Computed values

## amorphous Ta2O5 between TiN(001) electrodes, O atom (bonded to 2 Ta at 1.93 to 2.17 Å and 1 Ti at 2.21 Å; 2.2 Å into the amorphous Ta2O5 from the electrode's outer plane) in a stack
PBEsol ΔSCF on r2SCAN geometries results
remark: atoms' shifts narrowly missed their lab check; one small model of the interface; the oxide's binding energies are probably too high
O 1s XPS peak position in binding energy (E_F = 0, calibrated to one measured peak): 531.08 eV

## dried amorphous SiO2, with strained, exposed Si and 1.4 free OH per nm², O atom (bonded to H and C) of intact adsorbed HCOOH, coverage 0.69 per nm²
HSE06 ΔSCF on r2SCAN+rVV10 geometries results
remark: its lab check passed, but had no case like this; one small patch, and a learned potential made the glass; the surface is metastable, as it has a lower form; at best metastable, as a reacted form is lower; less sure, as electrons probably drifted into a level that the hole pulls down
O 1s BE (vs. E_vac of the adsorbate-free surface, one-point calibration to experiment): 542.71 eV
binding energy offset of the oxygen 1s photoemission peak from the substrate's own peak: 4.55 eV

## clean MgO(100) surface, O atom (bonded to Mo, and to Mg of the surface; O-Mo 1.71 Å, O-surface Mg 2.18 Å) of intact adsorbed MoO2Cl2, coverage 0.71 per nm²
PBEsol ΔSCF on r2SCAN+rVV10 geometries results
remark: its lab check passed, but had no case like this; a bond of the surface opens; less sure, as electrons probably drifted into a level that the hole pulls down
O 1s BE (vs. E_vac of the adsorbate-free surface, one-point calibration to experiment): 535.83 eV
binding energy offset of the oxygen 1s photoemission peak from the substrate's own peak: 1.79 eV

## Si0.5Ge0.5(100)-(2×1):H with one H per dimer atom, O atom (bonded to O, and to Si of the surface; one of 2 alike) of intact adsorbed O3, coverage 0.82 per nm²
PBEsol ΔSCF on r2SCAN+rVV10 geometries results
remark: one random arrangement of the alloy; at best metastable, as a reacted form is lower; a bond of the surface opens; less sure, as electrons probably drifted into a level that the hole pulls down
O 1s BE (vs. E_vac of the adsorbate-free surface, one-point calibration to experiment): 537.05 eV

## (0001)-oriented β-Si3N4 with surface concentrations of 6.0 × 10¹⁴ NH2/cm² and 6.0 × 10¹⁴ NH/cm², O atom (in C2F3O2, which has no bond to the surface; bonded to C; accepting an H bond from N; one of 2 alike) of reacted CF3COOH (split into C2F3O2 (with no bond to the surface) and H (on N)), coverage 0.67 per nm²
PBEsol ΔSCF on r2SCAN+rVV10 geometries results
remark: its lab check passed, but had no case like this; other products may be lower
O 1s BE (vs. E_vac of the adsorbate-free surface, one-point calibration to experiment): 535.26 eV

## O/TiN(111) (1 ML in bulk-continuation N sites, 1/3 of the O present as OH), surface O atom (bonded to 3 Ti, and to Mo of the adsorbate; level with the adsorbate-free surface's top heavy atom) beside the adsorbed product of the step O-H* + MoO2Cl2 → O-MoO2Cl* + HCl, coverage 1.08 per nm²
RPBE ΔSCF on r2SCAN+rVV10 geometries results
remark: its lab check passed, but had no case like this; an idealized termination; the product may have lower forms
BE(O 1s) relative to the Fermi edge with single-line experimental calibration: 531.60 eV

## uncovered (111) face of copper, O atom (in CO; bonded to C) of reacted COS (split into CO (on Cu) and S (on Cu)), coverage 1.14 per nm²
PBEsol ΔSCF on r2SCAN+rVV10 geometries results
remark: its lab check passed, but had no case like this; other products may be lower
BE(O 1s) relative to the Fermi edge with single-line experimental calibration: 531.49 eV

## O(2×1)/Mo(110) with threefold-hollow adsorption at θ_O = 0.5, surface O atom (bonded to 3 Mo, and to Si of the adsorbate; 0.3 Å above the adsorbate-free surface's top heavy atom) beside reacted SiF4 (split into F3Si (on O) and F (on Mo)), coverage 0.89 per nm²
PBEsol ΔSCF on r2SCAN+rVV10 geometries results
remark: its lab check passed, but had no case like this; other products may be lower
BE(O 1s) relative to the Fermi edge with single-line experimental calibration: 532.19 eV

## hydroxyl-terminated wurtzite ZnO(0001) with bridging OH at a surface density of 5.6 nm⁻², O atom (in C2H5O3Zn; bonded to O and Zn) of the adsorbed product of the step O-ZnEt* + O3 → O-Zn(OOOEt)* (earlier: ZnEt2 binds at O-H and loses Et as C2H6), coverage 0.92 per nm²
HSE06 ΔSCF on r2SCAN+rVV10 geometries results
remark: its lab check passed, but had no case like this; the slab has an unscreened polarization field; the slab's own field lowers the top's lines by roughly 0.2 eV against the substrate's; the product may have lower forms
O 1s BE (vs. E_vac of the adsorbate-free surface, one-point calibration to experiment): 535.14 eV
binding energy offset of the oxygen 1s photoemission peak from the substrate's own peak: 2.02 eV

## TiN(001)/a-HfO2/TiN(001) (+5.2 O/nm²), O atom (bonded to 2 Hf at 2.05 to 2.07 Å and 1 Ti at 2.13 Å; 2.4 Å from the defect's centre; 2.1 Å into the amorphous HfO2 from the electrode's outer plane) at interstitial O (1.5 Å into the amorphous HfO2 from the electrode's outer plane) in a stack
LAK ΔSCF on r2SCAN geometries results
remark: atoms' shifts narrowly missed their lab check; one small model of the interface; the stack has a lower, rebuilt form; includes a wider rearrangement of the stack; atoms move off their sites; the oxide's binding energies are probably too high
O 1s XPS peak position in binding energy (E_F = 0, calibrated to one measured peak): 529.53 eV

## Ir(111)-(2×2)-O (θ = 1/4, fcc sites), surface O atom (bonded to 2 Ir, and to Si of the adsorbate; 0.5 Å above the adsorbate-free surface's top heavy atom) beside intact adsorbed SiH2, coverage 0.98 per nm²
RPBE ΔSCF on r2SCAN+rVV10 geometries results
remark: its lab check passed, but had no case like this; at best metastable, as a reacted form is lower; a bond of the surface opens
BE(O 1s) relative to the Fermi edge with single-line experimental calibration: 529.82 eV

## monoclinic HfO2(-111) hydroxylated to 2.3 bridged and 2.3 terminal OH groups/nm², surface O atom (bonded to H and Hf, and to Hf of the adsorbate; 0.1 Å above the adsorbate-free surface's top heavy atom) beside the adsorbed product of the step O-HfCl3* + H2O → O-HfCl2(OH)* + HCl (earlier: HfCl4 binds at O-H and loses Cl as HCl), coverage 0.76 per nm²
HSE06 ΔSCF on r2SCAN+rVV10 geometries results
remark: its lab check passed, but had no case like this; the product may have lower forms
O 1s BE (vs. E_vac of the adsorbate-free surface, one-point calibration to experiment): 537.23 eV
binding energy offset of the oxygen 1s photoemission peak from the substrate's own peak: 2.03 eV